First-principles data

With MACE-MPA-0 (machine-learned potential), we obtain for Au6Pd2Cr (space group C2/m) a shear modulus (Hill average) of 35.80 GPa, a Young's modulus (Hill average) of 98.97 GPa, a Poisson's ratio (Hill average) of 0.382, a longitudinal speed of sound in a polycrystal of 3.471 km/s, a transverse speed of sound in a polycrystal of 1.517 km/s and an elastic Debye temperature of 197.7 K. Calculations on GaCd2CuS4 (space group I-42m) with PET-MAD-S 1.6+D3(BJ) (machine-learned potential) yield a shear modulus (Hill average) of 21.82 GPa, a Young's modulus (Hill average) of 59.34 GPa, an elastic constant C11 of 84.38 GPa, an elastic constant C12 of 59.56 GPa, an elastic constant C13 of 64.04 GPa and an elastic constant C33 of 94.51 GPa. Calculations on Sr4Cu4AsPBi2 (space group P-6m2) with PET-MAD-S 1.6 (machine-learned potential) yield a shear modulus (Hill average) of 32.41 GPa, a Young's modulus (Hill average) of 80.93 GPa, a Poisson's ratio (Hill average) of 0.249, a longitudinal speed of sound in a polycrystal of 3.908 km/s, a transverse speed of sound in a polycrystal of 2.260 km/s and an elastic Debye temperature of 256.8 K. Calculations on TaMoAsSb (space group Imm2) with PET-OMAD-S (machine-learned potential) yield a shear modulus (Hill average) of 66.54 GPa, a Young's modulus (Hill average) of 176.0 GPa, a Poisson's ratio (Hill average) of 0.322, a longitudinal speed of sound in a polycrystal of 4.864 km/s, a transverse speed of sound in a polycrystal of 2.490 km/s and an elastic Debye temperature of 315.0 K.